DFT results

According to r2SCAN meta-GGA, AgBaGe (Pmma) has a formation energy of -0.46 eV/atom.
According to r2SCAN meta-GGA, Cr6C3N (C2/m) has a formation energy of -0.11 eV/atom.